First-principles data

Al(CH$_3$CH(CH$_2$)CH$_3$)F$_2$* on Al-terminated γ-TiAl(110)
functional: detailed balance with unit sticking on rev-vdW-DF2
remark: this method missed its lab check on binding energies
log10 of the thermal desorption rate constant k$_{des}$ in s⁻¹ at 200 °C: -3.1
log10 of the thermal desorption rate constant k$_{des}$ in s⁻¹ at 300 °C: 0.6
log10 of the thermal desorption rate constant k$_{des}$ in s⁻¹ at 400 °C: 3.1

SiH3Br adsorbed on W(110)
functional: detailed balance with unit sticking on optB88-vdW//rev-vdW-DF2
remark: the same calculation in rev-vdW-DF2 missed its lab check on binding energies; some starts fell apart, so it may be short-lived
log10 of the thermal desorption rate constant k$_{des}$ in s⁻¹ at 200 °C: -10.5
log10 of the thermal desorption rate constant k$_{des}$ in s⁻¹ at 300 °C: -5.7
log10 of the thermal desorption rate constant k$_{des}$ in s⁻¹ at 400 °C: -2.5

HCN adsorbed at the (011) face of IrSi with Si termination (axis convention b < a < c)
functional: detailed balance with unit sticking on rev-vdW-DF2
remark: this method missed its lab check on binding energies
log10 of the thermal desorption rate constant k$_{des}$ in s⁻¹ at 200 °C: 3.8
log10 of the thermal desorption rate constant k$_{des}$ in s⁻¹ at 300 °C: 6.1
log10 of the thermal desorption rate constant k$_{des}$ in s⁻¹ at 400 °C: 7.7

Al(CH$_3$CH(CH$_2$)CH$_3$)Br$_2$(ads) on Al$_3$Ti(110) with outermost Al layer
functional: detailed balance with unit sticking on rev-vdW-DF2
remark: this method missed its lab check on binding energies
log10 of the thermal desorption rate constant k$_{des}$ in s⁻¹ at 200 °C: -2.7
log10 of the thermal desorption rate constant k$_{des}$ in s⁻¹ at 300 °C: 0.9
log10 of the thermal desorption rate constant k$_{des}$ in s⁻¹ at 400 °C: 3.4

surface-bound CH$_3$NCH$_2$ on (001)-oriented, Mo/N-terminated beta-phase Mo$_2$N
functional: detailed balance with unit sticking on optB88-vdW//rev-vdW-DF2
remark: the same calculation in rev-vdW-DF2 missed its lab check on binding energies
log10 of the thermal desorption rate constant k$_{des}$ in s⁻¹ at 200 °C: -7.8
log10 of the thermal desorption rate constant k$_{des}$ in s⁻¹ at 300 °C: -3.3
log10 of the thermal desorption rate constant k$_{des}$ in s⁻¹ at 400 °C: -0.2

MoOBr adsorbed on Si-terminated hexagonal MoSi2(10-11)
functional: detailed balance with unit sticking on RPBE//rev-vdW-DF2
remark: the same calculation in rev-vdW-DF2 missed its lab check on binding energies
log10 of the thermal desorption rate constant k$_{des}$ in s⁻¹ at 200 °C: -22.3
log10 of the thermal desorption rate constant k$_{des}$ in s⁻¹ at 300 °C: -15.1
log10 of the thermal desorption rate constant k$_{des}$ in s⁻¹ at 400 °C: -10.1

RuCl2(CO)3 adsorbate on Ru/Si-terminated RuSi(110) in the CsCl structure
functional: detailed balance with unit sticking on rev-vdW-DF2
remark: this method missed its lab check on binding energies
log10 of the thermal desorption rate constant k$_{des}$ in s⁻¹ at 200 °C: -14.7
log10 of the thermal desorption rate constant k$_{des}$ in s⁻¹ at 300 °C: -8.9
log10 of the thermal desorption rate constant k$_{des}$ in s⁻¹ at 400 °C: -4.9

C$_2$H$_4$ on the Si-terminated (110) surface of Mo$_3$Si
functional: detailed balance with unit sticking on optB88-vdW//rev-vdW-DF2
remark: the same calculation in rev-vdW-DF2 missed its lab check on binding energies
log10 of the thermal desorption rate constant k$_{des}$ in s⁻¹ at 200 °C: 9.1
log10 of the thermal desorption rate constant k$_{des}$ in s⁻¹ at 300 °C: 10.4
log10 of the thermal desorption rate constant k$_{des}$ in s⁻¹ at 400 °C: 11.2

ZnCl$_2$ on Ir(111)
functional: detailed balance with unit sticking on r2SCAN+rVV10//rev-vdW-DF2
remark: the same calculation in rev-vdW-DF2 missed its lab check on binding energies
log10 of the thermal desorption rate constant k$_{des}$ in s⁻¹ at 200 °C: -6.9
log10 of the thermal desorption rate constant k$_{des}$ in s⁻¹ at 300 °C: -3.0
log10 of the thermal desorption rate constant k$_{des}$ in s⁻¹ at 400 °C: -0.3

CH3CHCHC(CH3)O adsorbed on Al/Rh-terminated RhAl(110)
functional: detailed balance with unit sticking on rev-vdW-DF2
remark: this method missed its lab check on binding energies
log10 of the thermal desorption rate constant k$_{des}$ in s⁻¹ at 200 °C: 1.2
log10 of the thermal desorption rate constant k$_{des}$ in s⁻¹ at 300 °C: 4.3
log10 of the thermal desorption rate constant k$_{des}$ in s⁻¹ at 400 °C: 6.5

adsorbed SiH$_2$Cl$_2$ on Co/Si-terminated CoSi(100)
functional: detailed balance with unit sticking on optB88-vdW//rev-vdW-DF2
remark: the same calculation in rev-vdW-DF2 missed its lab check on binding energies; some starts fell apart, so it may be short-lived
log10 of the thermal desorption rate constant k$_{des}$ in s⁻¹ at 200 °C: 0.4
log10 of the thermal desorption rate constant k$_{des}$ in s⁻¹ at 300 °C: 3.2
log10 of the thermal desorption rate constant k$_{des}$ in s⁻¹ at 400 °C: 5.2

adsorbed Al(C$_2$H$_5$)$_2$F on Al/Ni-terminated NiAl(110)
functional: detailed balance with unit sticking on optB88-vdW//rev-vdW-DF2
remark: the same calculation in rev-vdW-DF2 missed its lab check on binding energies
log10 of the thermal desorption rate constant k$_{des}$ in s⁻¹ at 200 °C: 1.7
log10 of the thermal desorption rate constant k$_{des}$ in s⁻¹ at 300 °C: 4.5
log10 of the thermal desorption rate constant k$_{des}$ in s⁻¹ at 400 °C: 6.5